- AgAuInAlS2Se2 (C2): OFR2 (remark: doubtful: the cell and its end members may not have kept one structure) mixing energy relative to Au₂InAlS₂Se₂ and Ag₂InAlS₂Se₂ in the C2 structure 8.889 meV per atom